Q: What does r²SCAN give for GaAl3P3Sb (Pmm2) (remark: without LO-TO splitting)?
A: The top zone-centre optical mode is 443 cm^-1.